Computed values

Compound & Symmetry & System & Theory & Remark & Net moment [μB/atom] \\
\hline
monoclinic Mn₃HgSTe₃ & C2, #5 & - & GGA-PBEsol & - & 0.00 \\
tetragonal VCa₂O₄ & I4/mmm, #139 & - & TPSS & - & 0.12 \\
cubic CoIrMnGe & F-43m, #216 & at p = 3 GPa & PBEsol+SOC & - & 1.24 \\
cubic AuCuV₆ & Pm-3, #200 & - & LDA+SOC & doubtful & 0.00 \\